Q: What does RPBE give for CuHgAuSnTe3S (001) [Cm] (remark: relaxed again to a volume 11% larger than its try's)?
A: The DFT (RPBE) adsorption energy for H* is 0.34 eV.